Task: estimate the HISS result for Hg2MgPbS4 in I-42m.
Answer: volume 26.7 A^3/atom

Task: estimate the MACE-MPA-0 (machine-learned potential) result for Ca2Pd3Sb in R-3m.
Answer: volume 20.5 A^3/atom